Calculated properties

r²SCAN gives the point defect Hg_Zn in stannite-type CuInS₄Zn₂ (on 1 of 8 sublattice sites) a unit-cell edge length a of 5.489 angstrom, a lattice parameter c of 11.01 angstrom, a ⟨d_NN⟩ (dopant site, 4-fold coordination) of 2.538 angstrom and a volume change per atom of 1.788 %. r²SCAN gives the point defect Sb_Si (9-fold site) in hexagonal MgRh₆Si₄ [P6̄m2] (on 1 of 12 sublattice sites) a unit-cell edge length a of 7.092 angstrom, a lattice parameter c of 3.622 angstrom, a ⟨d_NN⟩ (dopant site, 9-fold coordination) of 2.601 angstrom and a volume change per atom of 2.258 %.